r2SCAN+rVV10 run on Ru (0001), bare, full inhibitor layer of chlorotrimethylsilane (bound by SiMe3Cl → SiC3H8Cl* + ½ H2), 1.57 nm² cell, 1.9 molecules per nm² (remark: a denser layer of further products may form; a molecule has in effect broken; another form might fill its gaps) finished: workfunction = 3.84 eV
scalar-relativistic PBE0 run on isolated neutral Na–Ta diatomic system, lowest electronic state found, head-on collision, by centre-of-mass energy (remark: not checked against measurements; lacks spin-orbit coupling, which matters here) finished: minimum interatomic separation R_min in a collision at 1 eV = 2.150 Å, minimum interatomic separation R_min in a collision at 3 eV = 1.899 Å, minimum interatomic separation R_min in a collision at 10 eV = 1.553 Å, minimum interatomic separation R_min in a collision at 30 eV = 1.276 Å, minimum interatomic separation R_min in a collision at 100 eV = 0.981 Å